* a-SiO2 with 4.1 surface OH sites per nm², band of the symmetric C-H stretch of CH3 bonded to O (2 modes per cell) at the reacting site after the step O-H* + Si(nPr)(OMe)3 → O-Si(nPr)(OMe)2* + MeOH, in-plane cell area of 1.5 nm²: r²SCAN+rVV10 (remark: not checked against measurements; one small patch, and a learned potential made the glass; the product may have lower forms) infrared intensity (per cell, field normal to the surface) 24 km/mol
* clean (2 × 1) Si(001) surface, band of the rock of AsH2 bonded to Si (one mode per cell) at the reacting site after the step AsH3(g) → AsH2* + H* (at the two atoms of one dimer (bare Si and bare Si)), in-plane cell area of 2.4 nm²: DFT-PBEsol (remark: not checked against measurements; the product may have lower forms; rough, from few k-points) infrared intensity (per cell, summed over both in-plane directions) 60 km/mol
* hydroxylated alpha-Al2O3 (0001) carrying 15.3 × 10¹⁴ bridging OH/cm², band of the C-C stretch of CH bonded to two C and Hf (mixed with the bend of CH bonded to two C and Hf; the 2nd highest in wavenumber of 4 such; 2 modes per cell) at the reacting site after the step O-H* + Hf(MeCp)2Me(OMe) → O-Hf(MeCp)2(OMe)* + CH4, in-plane cell area of 1.4 nm²: DFT-PBEsol (remark: not checked against measurements; the product may have lower forms) infrared intensity (per cell, field normal to the surface) 0.5 km/mol
* β-Si3N4(0001) with 6.0 NH2 and 6.0 NH per nm², band of the antisymmetric Si-C stretch of CH3 bonded to Si (mixed with the rock of CH3 bonded to Si; one mode per cell) at the reacting site after the step N-H* + SiMe3Cl → N-SiMe3* + HCl, 1.5 nm² cell: DFT-PBEsol (remark: not checked against measurements; the product may have lower forms) infrared intensity (per cell, field normal to the surface) 0.2 km/mol
* Ge(100)-(2×1), with one H on each dimer atom, band of the symmetric Si-C stretch of CH3 bonded to Si (one mode per cell) at the reacting site after the step Ge-H* + SiMe3(NMe2) → Ge-SiMe3* + HNMe2, 1.3 nm² cell: DFT-PBEsol (remark: not checked against measurements; the product may have lower forms; rough, from few k-points) infrared intensity (per cell, summed over both in-plane directions) 8.7 km/mol
* adsorbate-free Mo(110), band of the symmetric Mo-N stretch of NH2 bonded to two Mo (mixed with the skeletal bend at Mo bonded to 10 Mo and N; one mode per cell) at the reacting site after the step NH3 → NH2* + H* (NH3 dissociates at a bond to H), in-plane cell area of 1.1 nm²: r²SCAN+rVV10 (remark: not checked against measurements; the product may have lower forms) infrared intensity (per cell, field normal to the surface) 0.9 km/mol
* hydroxylated monoclinic HfO2(-111) with terminal OH, bridging OH and H2O densities of 2.3, 2.3 and 2.3 nm⁻² respectively, band of the O-H stretch of hydrogen-bonded OH2 bonded to Hf (3 modes per cell), in-plane cell area of 1.3 nm²: r²SCAN+rVV10 (remark: not checked against measurements) infrared intensity (per cell, field normal to the surface) 13 km/mol
* bare AlN(10-10), band of the skeletal bend at Al bonded to four N (mixed with the antisymmetric Al-N stretch of N bonded to three Al and Si; skeletal bend at Si bonded to three C and N; the lower in wavenumber of 2 such; one mode per cell) at the reacting site after the step SiMe3(NMe2) → SiMe3* + NMe2*, 0.9 nm² cell: DFT-PBEsol (remark: not checked against measurements; the product may have lower forms) infrared intensity (per cell, field normal to the surface) 1.4 km/mol